Simulation summary

Within DFT-PBEsol, a (100) slab of Ti₃Ru₄Al (thickness ≈ 9 Å, indexed as {110} in the underlying cubic cell, Ag substituted for the outermost Al) is found to have an average nearest-neighbor distance of 2.540 Å, a height difference Δz between the highest and lowest atoms of 7.197 Å and a dNN between a substituted site and the rest of the film of 2.691 Å.

A magnesium substitutional on tin (site 6 of 6) in Si₇GeSn₆ (Imm2) (on 1 of 12 sublattice sites) was studied in DFT-r2SCAN (remark: doubtful), where its energy of substitution equals 1.38 eV.

HoPd₂Si₂ (I4/mmm) was studied in SCAN+rVV10, where its magnetization M equals 0.80 μB/atom.

Hf₂MoWS₄Te₄ (Cm) was studied in rev-vdW-DF2, where its electronic density of states near the Fermi level (within about 0.4 eV) equals 0.431 states/eV per atom and its energy of mixing ΔE_mix (reference states: HfMoS₂Te₂ and HfWS₂Te₂, both in space group P3m1) equals -1.755 meV atom⁻¹.

A rhodium substitutional on cobalt (site 1 of 3) in UCo₃ (C2/m) (on 1 of 27 sublattice sites) was studied in r2SCAN+rVV10, where its electronic density of states near the Fermi level (within about 0.4 eV) equals 1.437 states/eV per atom.

Neutral antisite arsenic on the aluminum sublattice in In₃AlAs₃Sb (Pm) (32-atom cell, chemical potentials of the pure elements) was studied in optB88-vdW (remark: doubtful: it includes the strain energy of another functional's geometry), where its defect formation enthalpy ΔHf equals 2.04 eV.

Within DFT-r2SCAN, BeSb2 (C2/c) is found to have a unit cell dimension a of 11.92 Å, a lattice constant b of 11.92 Å and a unit-cell parameter c of 9.320 Å.

Neutral interstitial boron in VB₃ (R3̄m) (supercell of 32 atoms) was studied in DFT-r2SCAN, where its maximum host-atom displacement equals 0.076 Å.